Crystal & System & Functional & Remark & Bader charge on the attacked S atom [e] & Leaving S Bader charge [e] \\
\hline
amorphous GeS2 & reaction S-S + HCl → S-Cl + H-S of one molecule with one S-S bond, at one 2.05 Å bond picked for a low transition state, with the attacked S bonded to 1 S and 1 Ge, and the leaving S to 1 S and 1 Ge at an angle of 100° to the bond, before the molecule comes & r2SCAN+rVV10 & a learned potential made the glass & -0.32 & -0.31 \\